Computed values

compound, case, functional, remark, ¹⁷O QCC (C_Q) [MHz], EFG asymmetry parameter η
InGaZnO4 with an amorphous structure, "O atom (bonded to 2 Ga and 2 Zn; 2.69 Å from the defect) at an O vacancy holding two H (charge 0; as two H on metals; the missing O was bonded to 2 In, 1 Ga and 1 Zn; nearest metals Ga at 2.1 Å, In at 2.2 Å, Zn at 2.3 Å, In at 2.5 Å and Zn at 3.2 Å)", r2SCAN, such values missed their lab check; a learned potential made the glass, 2.90, 0.45